compound	space group	theory	bulk modulus [GPa]
Ti4Ni2Ga5	P2/m	DFT (r2SCAN)	130